## the gas-phase protolysis Ru(EtCp)2 + HI → Ru(EtCp)I + EtCpH, EtCpH: 1-ethylcyclopentadiene
transition-state theory with Eckart tunneling on ωB97M-V//ωB97X-D3(BJ) results
remark: this method missed its lab check on rates
log10 of the bimolecular rate constant in cm³/(molecule·s) at 100 °C (high-pressure limit): -30.0
log10 of the bimolecular rate constant in cm³/(molecule·s) at 200 °C (high-pressure limit): -25.9
log10 of the bimolecular rate constant in cm³/(molecule·s) at 300 °C (high-pressure limit): -23.7
log10 of the bimolecular rate constant in cm³/(molecule·s) at 400 °C (high-pressure limit): -22.2

## the gas-phase ligand exchange B(CH3)3 + SiH2Cl2 → BCl(CH3)2 + SiH2ClCH3
transition-state theory with Eckart tunneling on r2SCAN-D4//ωB97X-D3(BJ) results
remark: not checked against measurements
log10 of the bimolecular rate constant in cm³/(molecule·s) at 100 °C (high-pressure limit): -38.6
log10 of the bimolecular rate constant in cm³/(molecule·s) at 200 °C (high-pressure limit): -33.6
log10 of the bimolecular rate constant in cm³/(molecule·s) at 300 °C (high-pressure limit): -30.4
log10 of the bimolecular rate constant in cm³/(molecule·s) at 400 °C (high-pressure limit): -28.0

## gas-phase conversion of WCl$_5$ to W(HCOO)Cl$_4$ via protonolysis by HCOOH with release of HCl
transition-state theory with Eckart tunneling on PBE0-D3(BJ)//ωB97X-D3(BJ) results
remark: the same calculation in ωB97M-V missed its lab check on rates; strong spin-orbit coupling is left out
log10 of the bimolecular rate constant in cm³/(molecule·s) at 100 °C (high-pressure limit): -15.6
log10 of the bimolecular rate constant in cm³/(molecule·s) at 200 °C (high-pressure limit): -15.2
log10 of the bimolecular rate constant in cm³/(molecule·s) at 300 °C (high-pressure limit): -14.8
log10 of the bimolecular rate constant in cm³/(molecule·s) at 400 °C (high-pressure limit): -14.6

## gas-phase silylation Rh(EtCp)(chd) + SiH4 → Rh(SiH3)(chd) + EtCpH, EtCpH: 1-ethylcyclopentadiene, chd: 1,3-cyclohexadiene
transition-state theory with Eckart tunneling on r2SCAN-D4//ωB97X-D3(BJ) results
remark: not checked against measurements; part of the path wasn't followed, so the barrier may be higher
log10 of the bimolecular rate constant in cm³/(molecule·s) at 100 °C (high-pressure limit): -33.2
log10 of the bimolecular rate constant in cm³/(molecule·s) at 200 °C (high-pressure limit): -27.4
log10 of the bimolecular rate constant in cm³/(molecule·s) at 300 °C (high-pressure limit): -23.9
log10 of the bimolecular rate constant in cm³/(molecule·s) at 400 °C (high-pressure limit): -21.9